Calculated properties

compound & case & theory & pull-back force on Cl at 14.62 fs [eV/Å] & pull-back force on Cl at 28.21 fs [eV/Å] & pull-back force on Cl at 48.31 fs [eV/Å] & pull-back force on Cl at 73.52 fs [eV/Å] & pull-back force on Cl at 100.31 fs [eV/Å] \\
\hline
Cl-modified Cu(111) (9.1 Cl nm⁻² added to the bare surface) & recoil ejection of Cl from the surface, T = 0 K, cell area A = 0.66 nm², E_recoil = 3.021 eV, outward and ⊥ surface, outermost Cl bound to 3 substrate Cu atoms, single trajectory & r2SCAN molecular dynamics & 1.72 & 1.44 & 0.92 & 0.45 & 0.24 \\